Simulation summary

Calculations on In2GaAlN4 (space group Pm) with r²SCAN yield a formation enthalpy of -0.51 eV/atom.
Calculations on Ti₃Mg₅ intermetallic (space group Pmmm) (in the Ti₃In₅ lattice) with TM yield a net magnetization of 0.35 Bohr magnetons per atom.
With MACE-MPA-0 (machine-learned potential), we obtain for K₃NbO₄ (potassium niobium oxide) (space group I4/mmm) an elastic stiffness c44 of 28.98 GPa, a Hill-averaged Poisson ratio of 0.266, an aggregate compressional wave velocity V_P of 5.798 km/s, a polycrystalline transverse sound velocity of 3.273 km/s and a Debye temperature from elastic wave velocities of 423.5 K.
Calculations on Si7Ge9 (space group P3m1) (+1.6% uniaxial strain along [0001]) with LDA yield an elastic strain energy of 3.125 meV/atom and a longitudinal stress in uniaxial tension (+) or compression (−) of 2.993 GPa.
With LDA, we obtain for hexagonal Fe₃Sn an electronic DOS in a window of about ±0.2 eV centered on the Fermi energy of 0.897 states/eV per atom, a spin polarization near E_F of -42.28 % and a highest spin magnetic moment among all atomic sites of 2.018 Bohr magnetons. As measured, it has an ordered moment of 2.27 μB (D0_19, for Fe, 77 K).
Calculations on Mo₃Ru₅ intermetallic (space group P-6m2) with PBEsol yield a formation enthalpy of 0.05 eV/atom.
Calculations on ZnPb₃S₂Se₂ (space group Pmm2) with PET-OMAD-S (machine-learned potential) yield a formation enthalpy of -0.46 eV/atom.
Calculations on chalcopyrite GaAlN₂ ((100)-plane biaxial strain: +0.8%) with r²SCAN yield an atomic volume of 11.0 Å3/atom.
Calculations on ZnNbF₆ (zinc niobium fluoride) (space group P312) ((0001)-plane biaxial strain: +2.4%) with r²SCAN yield a calculated bandgap energy of 0.00 eV.
With MACE-MPA-0 (machine-learned potential), we obtain for Er₂PdAg intermetallic (space group P4/mmm) a G_H of 31.09 GPa, a VRH Young's modulus of 81.74 GPa, an elastic stiffness c11 of 108.9 GPa, an elastic stiffness c12 of 56.13 GPa, an elastic stiffness c13 of 54.35 GPa and an elastic stiffness c33 of 113.7 GPa.
With r²SCAN, we obtain for BaPtTe (space group I41md) a formation enthalpy of -1.28 eV/atom.
Calculations on Sc₄Bi₃SbSe₄ (space group I4mm) with PBEsol yield an atomic volume of 24.2 Å3/atom.